crystal  case  method  remark  result
bare Cu(111)  reaction Ru(tmm)(CO)3 → Ru(tmm)(CO)2* + CO* (Ru(tmm)(CO)3 = tricarbonyl(trimethylenemethane)ruthenium) at a full inhibitor layer of 1-octanethiol (bound by OctSH → C8H17S* + ½ H2; 6.1 per nm²), 1.48 nm² cell  optB88-vdW//r2SCAN+rVV10  not checked against measurements; a surface atom is drawn up, over an unknown barrier; an inhibitor lifts off the surface, over an unknown barrier; from a constrained structure, not a true saddle; includes a rearrangement of the surface; the inhibitors move aside, over an unknown barrier  TS energy relative to separated reactants 4.50 eV; activation barrier relative to the adsorbed state 4.96 eV; E$_{TS}$(inhibited) − E$_{TS}$(uninhibited), each at its best site 4.54 eV
amorphous SiO$_{2}$ with 4.1 OH/nm²  reaction O-[C3H9Si]* + MoOF4 → O-MoOF3* + [C3H9Si]F at a full inhibitor layer of (dimethylamino)trimethylsilane (bound by SiMe3(NMe2) + H* → SiC3H9* + C2H7N; 2.8 per nm²), 1.45 nm² cell  r2SCAN+rVV10  not checked against measurements; an unconfirmed saddle; one patch of a glass that a learned potential made; the slab has a lower form  TS energy relative to separated reactants 0.55 eV; activation barrier relative to the adsorbed state 1.06 eV
clean (0001) surface of ruthenium  reaction HfCl4 → HfCl3* + Cl* at a full inhibitor layer of hexafluoroacetylacetone (enol) (bound by Hhfac → C5HO2F6* + ½ H2; 2.5 per nm²), 1.57 nm² cell  r2SCAN+rVV10  not checked against measurements; the inhibitors move aside, over an unknown barrier; the top may be a constrained point on the way into the layer  TS energy relative to separated reactants 0.05 eV; E$_{TS}$(inhibited) − E$_{TS}$(uninhibited), each at its best site 2.87 eV
a-Si$_{3}$N$_{4}$ slab terminated by NH$_{2}$ (4.3 nm⁻²) and NH (4.3 nm⁻²)  reaction [C2H3O2]* + Ru(tmm)(CO)3 → [C2H3O2]Ru(tmm)(CO)2* + CO (Ru(tmm)(CO)3 = tricarbonyl(trimethylenemethane)ruthenium) at a full inhibitor layer of acetic acid (bound by AcOH + NH2* → C2H3O2* + NH3; 4.3 per nm²), less one molecule per cell,, 1.16 nm² cell  rev-vdW-DF2//r2SCAN+rVV10  not checked against measurements; an unconfirmed saddle; its edge-sharing tetrahedra may be unusually reactive; one patch of a glass that a learned potential made; the slab has a lower form  TS energy relative to separated reactants 1.15 eV; activation barrier relative to the adsorbed state 1.69 eV
clean (110) surface of tungsten  reaction MoCl5 → MoCl4* + Cl* at a full inhibitor layer of p-toluidine (bound by toluidine → C7H8N* + ½ H2; 2.0 per nm²), 1.48 nm² cell  r2SCAN+rVV10  not checked against measurements; the inhibitors move aside, over an unknown barrier  TS energy relative to separated reactants -0.14 eV; E$_{TS}$(inhibited) − E$_{TS}$(uninhibited), each at its best site 6.62 eV; reaction energy from the separated reactants to the adsorbed products -1.26 eV
wurtzite-structure (B4) CoO(0001) with 5.7 bridging OH per nm², standing in for the native oxide of cobalt  reaction O-H* + Hf(NMe2)4 → O-Hf(NMe2)3* + HNMe2 (Hf(NMe2)4 = tetrakis(dimethylamido)hafnium) at a full inhibitor layer of acetic acid (bound by AcOH + OH* → C2H3O2* + H2O; 5.7 per nm²), less one molecule per cell,, 1.40 nm² cell  optB88-vdW//r2SCAN+rVV10  not checked against measurements; this method nearly closes the oxide's gap  TS energy relative to separated reactants 0.30 eV; activation barrier relative to the adsorbed state 1.36 eV; reaction energy from the separated reactants to the adsorbed products -0.58 eV; reaction energy from the separated reactants to the separated products -0.74 eV
bare TiN(100)  reaction [C4H9O3P]H* + MoF6 → [C4H9O3P]MoF5* + HF at a full inhibitor layer of butylphosphonic acid (bound by BuPO3H2 → PC4H10O3* + ½ H2; 5.6 per nm²), less one molecule per cell,, 1.78 nm² cell  rev-vdW-DF2//r2SCAN+rVV10  not checked against measurements; from a constrained structure, not a true saddle; the top may be a constrained point on the way into the layer  TS energy relative to separated reactants -0.93 eV
amorphous HfO$_{2}$ with 6.7 OH/nm²  reaction [C4H9N]H* + Hf(NMe2)4 → [C4H9N]Hf(NMe2)3* + HNMe2 (Hf(NMe2)4 = tetrakis(dimethylamido)hafnium) at a full inhibitor layer of butylamine (bound by BuNH2 + OH* → C4H10N* + H2O; 4.2 per nm²), 1.19 nm² cell  ωB97M-V//r2SCAN+rVV10  not checked against measurements; one patch of a glass that a learned potential made  TS energy relative to separated reactants 1.38 eV; activation barrier relative to the adsorbed state 2.22 eV; reaction energy from the separated reactants to the adsorbed products 0.20 eV; reaction energy from the separated reactants to the separated products 0.12 eV
clean (110) surface of molybdenum  reaction MoCl5 → MoCl4* + Cl* at a full inhibitor layer of methanesulfonic acid (bound by MeSO3H → CH3SO3* + ½ H2; 5.9 per nm²), 1.54 nm² cell  optB88-vdW//r2SCAN+rVV10  not checked against measurements; the inhibitors move aside, over an unknown barrier  TS energy relative to separated reactants 1.49 eV; reaction energy from the separated reactants to the adsorbed products 0.44 eV
amorphous Ta$_{2}$O$_{5}$ with 4.7 OH/nm²  reaction Ru(tmm)(CO)3 → Ru(tmm)(CO)2* + CO (Ru(tmm)(CO)3 = tricarbonyl(trimethylenemethane)ruthenium) at a full inhibitor layer of acetylacetone (enol) (bound by Hacac + OH* → C5H7O2* + H2O; 3.1 per nm²), less one molecule per cell,, 1.27 nm² cell  optB88-vdW//r2SCAN+rVV10  not checked against measurements; an unconfirmed saddle; one patch of a glass that a learned potential made; the slab has a lower form  TS energy relative to separated reactants 0.49 eV; activation barrier relative to the adsorbed state 1.57 eV; E$_{TS}$(inhibited) − E$_{TS}$(uninhibited), each at its best site -0.05 eV
amorphous Al$_{2}$O$_{3}$ with 7.2 OH/nm²  reaction [C6H5N]H* + AlMe3 → [C6H5N]AlMe2* + CH4 (AlMe3 = trimethylaluminium) at a full inhibitor layer of aniline (bound by aniline + OH* → C6H6N* + H2O; 4.5 per nm²), 1.11 nm² cell  rev-vdW-DF2//r2SCAN+rVV10  not checked against measurements; one patch of a glass that a learned potential made; the slab has a lower form  TS energy relative to separated reactants 1.75 eV; activation barrier relative to the adsorbed state 2.13 eV; reaction energy from the separated reactants to the adsorbed products 0.67 eV; reaction energy from the separated reactants to the separated products 0.15 eV
Si$_{30}$B$_{8}$O$_{72}$ glass (a borosilicate with cation ratio B:Si = 4:15)  reaction B-O + HF → B-F + H-O of one molecule with one B-O bond, mean over 3 typical bonds  r2SCAN on r2SCAN+rVV10 geometries  barely checked against measurements; the glass is a bond-switching model; probably about 0.2 eV too low, to judge by coupled cluster on molecules; at some sites the attacked bond doesn't fully break  energy of the activated complex relative to the free gas and the bare glass 0.77 eV; E$_{act}$ with respect to the molecule's most favorable state next to the bond 1.09 eV
amorphous MgSiO3  reaction Mg-O + H2O → Mg-OH + H-O of one molecule with one Mg-O bond, at one 1.99 Å bond picked as typical, with the attacked Mg bonded to 5 O, and the leaving O to 1 Si and 2 Mg at angles of 121° and 145° to the bond  r2SCAN+rVV10  barely checked against measurements; a learned potential made the glass; other bonds change too; probably about 0.2 eV too low, to judge by coupled cluster on molecules; the search is unsure in glasses with a metal; the attacked bond doesn't fully break; the product is barely a minimum  energy of the activated complex relative to the free gas and the bare glass 0.43 eV